Crystal, System, Functional, Remark, A_iso(¹⁷⁷Hf) [MHz], Dipolar ¹⁷⁷Hf hyperfine coupling constant T (A∥ = a_iso + 2T) [MHz]
monoclinic hafnium(IV) oxide, "C–W defect pair (C_O–W_Hf), charge +1, spin 1/2, on the O site with 4 Hf at a mean 2.20 Å, about C1 symmetry, nucleus: Hf with 6 O at 2.02 to 2.29 Å and 1 C at 2.33 Å, 2.33 Å from the atom with the most spin", DD-PBE0 on HSE06 geometries, hardly checked against measurements for such a metal; this charge is never the stable one; the isotropic part lacks core polarization, 20.7, 3.45